Simulation summary

We ran MACE-MPA-0 (machine-learned potential) on trigonal Ag1 Cu1 Ir1 Mo1 (space group #156) and found that its atomic volume is 15.2 Å^3/atom.
When monoclinic Hf1 Nb3 Si4 (space group #6) is calculated with DFT (LDA), the density of states within about 0.2 eV of the Fermi energy is 0.500 states/eV per atom.
When a two-dimensional (2D) nanosheet of Pt1 S6 Sn2 is calculated with DFT-PBE, the CBM depth below vacuum is 4.89 eV.
We ran PET-MAD-S 1.6 (machine-learned potential) on rhombohedral C5 Hf1 Nb3 W1 (space group #160) and found that its atomic volume is 11.3 Å^3/atom.
We ran SCAN on trigonal Mo1 Se1 Te1 (space group #156) (remark: doubtful: the gap is so narrow that the bands may be crossed or inverted) and found that its calculated lowest direct bandgap is 0.610 eV.
When rhombohedral Cs2 O1 (space group #166) (shear strain of +1.5% between the [0001] and [1-100] directions) is calculated with DFT-PBE (remark: doubtful), the hole effective mass mh* harmonically averaged over directions is 3.644 m₀.
We ran DFT (LDA) on Al4Se3S (space group P3m1) (+3% biaxial strain in the (0001) plane, other dimensions held) and found that its calculated lowest direct bandgap is 1.360 eV.
When monoclinic K2 Se5 Sn2 (space group #15) (+2% biaxial strain parallel to (010)) is calculated with PBE0@PBE, the calculated lowest direct bandgap is 2.423 eV.
We ran DFT-PBE on orthorhombic Al4 Co2 Ir1 Ni1 (space group #25) and found that its density of states within about 0.2 eV of the Fermi energy is 0.507 states/eV per atom, its spin polarization near EF is 9.75 % and its maximum site-projected spin moment is 0.380 μ_B.
We ran DFT-r2SCAN on cubic ordered Mg0.75Zn0.25O (space group #221) (+2% biaxial strain parallel to (001)) and found that its calculated energy band gap is 2.78 eV.
When LiGaSSe (space group P3m1) (+2% biaxial strain in the (0001) plane) is calculated with DFT (LDA), the calculated energy band gap is 0.00 eV.
We ran optB88-vdW on LiAgCl2 (space group R-3m) (-0.8% uniaxial strain along [1-100]) (remark: without LO-TO splitting) and found that its ω_max(Γ) is 291 1/cm.